At the DFT-PBEsol level, InCd₂Y in Fm-3m shows a formation energy of -0.27 eV/atom.

At the DFT-r2SCAN level, Ag2GeWO6 in R3 shows a formation energy of -1.47 eV/atom.